Calculated properties

Crystal & Case & Theory & Remark & Result \\
\hline
substrate-free ZrO$_{2}$ film 5 cation layers thick, cut parallel to the (101) plane of the tetragonal P42/nmc crystal & indexed on a 3.6 × 3.6 × 5.2 Å cell, 2×1 cell, bare & r2SCAN+rVV10 & not checked against measurements & avg. bond length (cation layer no. 1 from the surface, top/bottom avg.) 2.160 Å; avg. bond length (cation layer no. 2 from the surface, top/bottom avg.) 2.162 Å; avg. bond length (cation layer no. 3 from the surface, top/bottom avg.) 2.163 Å \\
substrate-free Hf$_{0.5}$Zr$_{0.5}$O$_{2}$ film 6 cation layers thick, cut parallel to the (110) plane of the tetragonal P42/nmc crystal & indexed on a 3.6 × 3.6 × 5.2 Å cell, Hf and Zr in alternate planes, with 3 H2O taken up on each face per 26 Å² cell & r2SCAN+rVV10 & not checked against measurements; some molecules are loosely bound and turn easily; sensitive to the arrangement of H & bond length averaged over cation layer 1 counting inward from the surface with the higher vacuum level E$_{vac}$ 2.194 Å; bond length averaged over cation layer 2 counting inward from the surface with the higher vacuum level E$_{vac}$ 2.129 Å; bond length averaged over cation layer 3 counting inward from the surface with the higher vacuum level E$_{vac}$ 2.155 Å; bond length averaged over cation layer 4 counting inward from the surface with the higher vacuum level E$_{vac}$ 2.155 Å; bond length averaged over cation layer 5 counting inward from the surface with the higher vacuum level E$_{vac}$ 2.129 Å; bond length averaged over cation layer 6 counting inward from the surface with the higher vacuum level E$_{vac}$ 2.193 Å \\
freestanding polar orthorhombic (Pmn2_1) HfO$_{2}$ (011) slab with 5 cation layers & indexed on a 3.4 × 5.1 × 3.8 Å cell, 1×2 cell, with 1 × (O²⁻ added on the positive face and O²⁻ taken off on the negative face) per 87 Å² cell & r2SCAN+rVV10 & not checked against measurements; it may have no barrier to the lower form; only metastable & bond length averaged over cation layer 1 counting inward from the face toward which the polarization points 2.130 Å; bond length averaged over cation layer 2 counting inward from the face toward which the polarization points 2.117 Å; bond length averaged over cation layer 3 counting inward from the face toward which the polarization points 2.127 Å; bond length averaged over cation layer 4 counting inward from the face toward which the polarization points 2.132 Å; bond length averaged over cation layer 5 counting inward from the face toward which the polarization points 2.101 Å \\